DFT results

Compound  Symmetry  System  Functional  Remark  Result  experiment
BaCu₂As₂  C2/m, No. 12  -  DFT (PBE)  -  formation energy per atom -0.52 eV atom⁻¹  -
rock salt aluminum arsenide  -  -  DFT (PBEsol)  -  compression modulus 90 GPa  AlAs (zincblende, F-43m): bulk modulus = 74 GPa
zirconium titanate (ZrTiO₄)  Pmn2₁, No. 31  +2.25% shear strain between [100] and [010]  DFT (PBEsol)  -  average electron effective mass 0.93 mₑ  -
ZrMoO₅  I4mm, No. 107  -  DFT (PBEsol)  doubtful  m_h* (harmonic average over directions) 1.518 mₑ  -